Calculations on Hg2GeSiP4 in I-4 with G0W0 with spin-orbit coupling yield a theoretical energy band gap of 1.4 eV.
Calculations on the (201) surface of CoTi2S4 in C2/m with r2SCAN (remark: on (201), nearest to S and Ti) yield a dissociative chemisorption energy of NH3 with fragments on neighbouring sites at the r²SCAN level of 0.39 eV.
With r2SCAN+rVV10, we obtain for the BaTe2 (213) surface in I4/mcm a specific surface energy of 0.6 J m-2.
Calculations on TaPd in P4/nmm with PBEsol yield an incompressibility of 228 GPa.
Calculations on wolframite-type ScTaO4 with r2SCAN yield a theoretical energy band gap of 4.6 eV.
With r2SCAN, we obtain for MnPd3Cu4 in Pmm2 (remark: the magnetic order is undecided) a total magnetic moment per atom of 0.6 μB per atom.
With r2SCAN, we obtain for P at an interstitial site (P_i) in Ba2CaO3 in P-3m1 a ΔV on adding one P atom of 51.3 Å3 and a M_tot(host cell + one P atom) − M_tot(host cell) of 0.00 μB.
With r2SCAN, we obtain for LiScSiO4 in Pnma a STH level depth of 2.12 eV and a self-trapping energy EST of a hole of 0.804 eV.
Calculations on HfTaRe in P4/nmm with r2SCAN yield a V/N of 18 Å^3/atom.
Calculations on Ba4GaO in P21/m with r2SCAN yield a crystal elongation from the Wulff construction of 1.02, a flatness of the equilibrium crystal shape of 1.06, a percentage area of the main crystallographic form in the equilibrium habit of 17 %, a ⟨γ⟩_Wulff of 0.353 J m-2, an E_f of a 5 nm nanoparticle of -0.943 eV atom⁻¹ and a particle sphericity from the Wulff construction of 0.94.
Calculations on the neutral Ag vacancy (V_Ag) in Ag3BiTe4 in C2/m (under silver-rich conditions) with r2SCAN+rVV10 yield a ΔEf of 0.4 eV.
Calculations on Ir3Zn8 in C2/m with r2SCAN yield an incompressibility of 158 GPa.